Formula; Space group; Case; Theory; Result
TiCoSi; P31m; neutral missing Co atom (VCo), 27-atom simulation cell; vdW-DF-C09; density of states within about 0.4 eV of the Fermi energy 0.699 states/eV per atom
Ga4Al4P5As3; Cm; neutral As antisite on the P site (AsP) (site 1 of 5), 32-atom simulation cell, with respect to the elemental phases; DFT-PBEsol; formation enthalpy 0.22 eV
NbSnSe2Te2; P2/m; sheet, 1 layer; PBE+D3(BJ); density of states within about 0.2 eV of the Fermi energy 0.364 states/eV per atom
Na2PdH4; I4/mmm; -; DFT-PBEsol; formation energy from the elements -0.28 eV/atom
cuprous chromite; C2/m; substitutional Mn on the Cr site (MnCr), 1 out of 8; rSCAN; calculated energy of the lowest unoccupied state relative to the highest occupied state 0.590 eV
CuPt-ordered GaInAs2; R3m; (11-20) surface, 4.2 Å film; DFT-PBEsol; γ_surf 0.48 J/m²
TiFe; -; (110) film, about 8 Å thick, with Os for the outermost Fe; DFT-PBEsol; density of states within about 0.2 eV of the Fermi energy 0.848 states/eV per atom
Sr2SeS; P4/mmm; (110) surface, 9.3 Å film; DFT (r2SCAN); ionization potential (IP) 4.72 eV
Ge2Si; Pmn21; -; PET-OMAD-S+D3(BJ) (machine-learned potential); average volume per atom 21.1 Å3/atom
(100)-oriented Cd3SSe2 surface; Imm2; 8.6-Å-thick slab; DFT-PBEsol; ionization potential (IP) 5.86 eV
(010)-oriented VPtNi surface; Imm2; 9.1-Å-thick slab; DFT-PBE; electron work function 4.56 eV
HfZrCN; R3m; substitutional Sn on the Zr site (SnZr), 1 out of 7; PET-OMAD-S (machine-learned potential); substitution energy 5.82 eV